{"formula": "trigonal Zn2MgO3", "sg": "P3m1, #156", "case": "gold-on-magnesium substitution (Au_{Mg}) (site 1 of 2), 1 of 6 replaced", "xc": "PBE", "energy of substitution [eV]": 7.20}
{"formula": "Ti2CSn MAX phase", "sg": "P63/mmc, #194", "case": "antimony-on-tin substitution (Sb_{Sn}), 1 of 8 replaced", "xc": "MACE-MPA-0 (machine-learned potential)", "energy of substitution [eV]": -0.06}
{"formula": "orthorhombic Pb4S3Se", "sg": "Pmmm, #47", "case": "iodine-on-selenium substitution (I_{Se}), 1 of 4 replaced", "xc": "PBEsol", "remark": "doubtful", "energy of substitution [eV]": 0.62}
{"formula": "monoclinic PtSnS2Se2", "sg": "Pm, #6", "case": "bromine-on-selenium substitution (Br_{Se}) (next to 1 Pt and 2 Sn), 1 of 8 replaced", "xc": "vdW-DF-cx", "remark": "doubtful: it includes the strain energy of another functional's geometry", "energy of substitution [eV]": -0.55}
{"formula": "CdSiO3", "sg": "R32", "case": "Zn substituting for Cd, 1 in 8", "xc": "TPSS", "remark": "doubtful: it includes the strain energy of another functional's geometry", "energy of substitution [eV]": -1.19}
{"formula": "rhombohedral Al4In4P4Sb3As", "sg": "R3m, #160", "case": "lead-on-indium substitution (Pb_{In}) (next to 3 P and 1 Sb), 1 of 8 replaced", "xc": "PBEsol+D3", "remark": "doubtful: it includes the strain energy of another functional's geometry", "energy of substitution [eV]": 1.28}
{"formula": "orthorhombic RuTiO4", "sg": "Cmmm, #65", "case": "tantalum-on-titanium substitution (Ta_{Ti}), 1 of 4 replaced", "xc": "LDA", "remark": "doubtful: it includes the strain energy of another functional's geometry", "energy of substitution [eV]": -0.03}
{"formula": "tetragonal HgMg2SeTe2", "sg": "I-4m2, #119", "case": "gold-on-mercury substitution (Au_{Hg}), 1 of 5 replaced", "xc": "PET-OMAD-S (machine-learned potential)", "energy of substitution [eV]": 0.73}
{"formula": "tetragonal thorium oxyselenide (ThOSe)", "sg": "P4/nmm, #129", "case": "arsenic-on-selenium substitution (As_{Se}), 1 of 8 replaced", "xc": "r²SCAN+rVV10", "energy of substitution [eV]": 2.67}
{"formula": "tetragonal AlGaScN3", "sg": "I4mm, #107", "case": "tin-on-aluminum substitution (Sn_{Al}), -2% biaxial strain in the (001) plane, 1/5 doping", "xc": "PBE", "remark": "doubtful: it includes the strain energy of another functional's geometry", "energy of substitution [eV]": 4.18}
{"formula": "trigonal Hf3S5Se", "sg": "P3m1, #156", "case": "phosphorus-on-sulfur substitution (P_{S}) (site 1 of 5), 1 of 20 replaced", "xc": "PBE+D3(BJ)", "energy of substitution [eV]": 2.55}
{"formula": "Ti3AlC", "sg": "R-3m", "case": "B substituting for C, 1 in 7", "xc": "r²SCAN+D3(BJ)-ATM", "remark": "doubtful: it includes the strain energy of another functional's geometry", "energy of substitution [eV]": 1.19}